Calculations on the (0 1 0) surface plane of HfPtSi2 (Pmn21) (22.8 Å thin film) with r²SCAN (remark: doubtful: it includes the strain energy of another functional's geometry) yield an E_surf of 1.87 J/m2.
With MEAM (force field), we obtain for the (0 1 0) surface plane of Fe5Co (Cmmm) (4.0 Å thin film) an E_surf of 2.31 J/m2.
Calculations on the (0 1 0) surface plane of Ta2WMo2 (Fmmm) (9.1 Å thin film) with r²SCAN yield an E_surf of 2.85 J/m2.
Calculations on the (1 1 0) surface plane of Rb2ClBr (P4/mmm) (14.5 Å thin film) with GGA-PBE yield an E_surf of 0.15 J/m2.
Calculations on the (11-20) surface plane of Ni2AuIn2 (P3m1) (8.6 Å thin film) with GGA-PBEsol yield an E_surf of 1.17 J/m2.
Calculations on the (11-20) surface of CaCd2P2 (P-3m1) (8.5 Å film) with r²SCAN yield an E_surf of 0.84 J/m2.
Calculations on the (111) surface of Au (Im-3m) (3.7 Å film) with PET-MAD-S 1.6 (machine-learned potential) yield an E_surf of 1.16 J/m2. In the lab, Au (Fm-3m) shows a mean surface energy of 1.35 J/m² (solid-vapor interface).
With GGA-PBEsol, we obtain for the (11-20) surface plane of wurtzite magnesia (5.0 Å thin film) (remark: doubtful: it includes the strain energy of another functional's geometry) an E_surf of 1.49 J/m2. In the lab, MgO (Fm-3m) shows a mean surface energy of 1 J/m² (298 K).
Calculations on the (100) surface of Cd2SeTe (Pmn21) (8.9 Å film) with PBEsol+D3(BJ) yield an E_surf of 0.47 J/m2.
With GGA-PBEsol, we obtain for the (11-20) surface plane of HfZrN2 (P-6m2) (4.7 Å thin film) an E_surf of 2.82 J/m2.
With GGA-PBEsol, we obtain for the (11-20) surface plane of In2CTe (R3m) (3.9 Å thin film) an E_surf of 0.49 J/m2.
Calculations on the (110) surface of Fe3PtPd2 (P4/mmm) (7.7 Å film) with PET-OMat-S (machine-learned potential) yield an E_surf of 1.96 J/m2.
With GGA-PBE, we obtain for the (0 0 1) surface plane of rock-salt scandium mononitride (Fm-3m) (20.1 Å thin film) (remark: doubtful: it includes the strain energy of another functional's geometry) an E_surf of 1.22 J/m2.
With GGA-PBE, we obtain for the (001) surface of InBi (P4/nmm) (19.5 Å film) an E_surf of 0.20 J/m2.
Calculations on the (0 1 0) surface plane of Ag3Zn (C2/m) (5.7 Å thin film) with DFT-LDA yield an E_surf of 1.35 J/m2.
Calculations on the (001) surface of ε-FeSi (P213) (8.8 Å film) with r²SCAN yield an E_surf of 2.04 J/m2.